First-principles data

Mg6SO3Se2 (space group P1), at 3 GPa by G0W0+BSE → n at 589 nm including e–h interaction 2.138
TeO2 (tellurium dioxide) (space group P212121) by HSE06+BSE → n at 589 nm including e–h interaction 2.416 [measured: TeO2 (phase not stated): refractive index 2.26 (at 633 nm, circularly polarised light)]
CsNaH2I4 (space group I422) by HSE06+BSE → n at 589 nm including e–h interaction 2.244
magnesium zinc oxide (MgZnO2) (space group P3m1) by HSE06+BSE → n at 589 nm including e–h interaction 1.989